Compound & Symmetry & Case & Functional & Remark & Surface formation energy [J/m²] \\
\hline
Th$_2$Pd & I4/mcm, tetragonal & (110) slab & GGA-PBE & - & 1.34 \\
SrPd$_2$P$_2$ & I4/mmm, tetragonal & (112) slab & GGA-PBE & - & 0.64 \\
CsCl-type ZrOs & - & (100) slab & GGA-PBE & - & 2.48 \\
ZrSiS & P4/nmm, tetragonal & (001) slab & r2SCAN+rVV10 & - & 0.58 \\
alpha-WSi$_2$ & - & (101) slab & r²SCAN & - & 2.27 \\
V2AlC MAX phase & P63/mmc & (10-10) surface & r2SCAN+rVV10 & - & 2.58 \\
CdGaI$_3$ & R$\bar{3}$, rhombohedral & (0001) slab & r2SCAN+rVV10 & - & 0.16 \\
AcSBr & P6$_3$mc, hexagonal & (10$\bar{1}$2) slab & r2SCAN+rVV10 & perhaps lowered by a distortion & 0.49 \\
Ba$_2$IrAu & Fm$\bar{3}$m, cubic & (111) slab & GGA-PBE & - & 0.48 \\
CdI2-type MgI$_2$ & P$\bar{3}$m1, trigonal & (10$\bar{1}$3) slab & r2SCAN+rVV10 & - & 0.22 \\
LaPdGe & Pmmn, orthorhombic & (021) slab & r²SCAN & - & 0.88 \\
Rh2Si & Pnma & (112) surface & r²SCAN & - & 2.07 \\
Pd$_3$Pb$_4$ & P$\bar{3}$m1, trigonal & (0001) slab & r2SCAN+rVV10 & - & 0.54 \\
BaPd$_3$ & Pm$\bar{3}$m, cubic & (211) slab & GGA-PBE & perhaps lowered by a distortion & 0.33 \\
shandite-type Ni$_3$Tl$_2$S$_2$ & - & (0001) slab, no spin & GGA-PBE & - & 0.20 \\
BaSrPdHg & F$\bar{4}$3m, cubic & (331) slab & r2SCAN+rVV10 & - & 0.64 \\
TlSc$_2$InS$_4$ & R$\bar{3}$m, rhombohedral & (0001) slab & r2SCAN+rVV10 & - & 0.17 \\
AlB2-type YB$_2$ & - & (11$\bar{2}$0) slab & GGA-PBE & - & 2.00 \\
CsRu4P3 & P4/mmm & (001) surface & r2SCAN+rVV10 & - & 0.52 \\
ZrZn$_2$Al & P4/mmm, tetragonal & (111) slab & r²SCAN & - & 1.83 \\
Pt2ZrSn & Fm-3m & (111) surface, another cut & r²SCAN & perhaps lowered by a distortion & 1.09 \\
H-LaBO$_3$ & P2$_1$/m, monoclinic & (100) slab & r2SCAN+rVV10 & - & 0.94 \\
IrGa$_2$ & Fm$\bar{3}$m, cubic & (331) slab & r²SCAN & - & 1.19 \\
K3Ir4As4 & I-43m & (110) surface & r2SCAN+rVV10 & - & 0.89 \\
CaScSi & Pnma, orthorhombic & (101) slab & r²SCAN & - & 0.86 \\
Th2Mo & I4/mcm & (312) surface & r2SCAN+rVV10 & - & 1.34 \\
CeBe$_2$N$_2$ & I4/mmm, tetragonal & (001) slab, another cut & r²SCAN & - & 1.90 \\
CeNH & R$\bar{3}$m, rhombohedral & (0001) slab & r2SCAN+rVV10 & - & 0.65 \\
NiTi$_2$S$_4$ & C2/m, monoclinic & (001) slab & r2SCAN+rVV10 & - & 0.75 \\
CsCl-type LaTl & - & (210) slab & GGA-PBE & - & 0.81 \\
Ba$_3$MgS$_3$Cl$_2$ & P6$_3$/mcm, hexagonal & (0001) slab, another cut & r2SCAN+rVV10 & perhaps lowered by a distortion & 0.56 \\
BaPdZn & P4/nmm, tetragonal & (001) slab & r²SCAN & - & 0.22 \\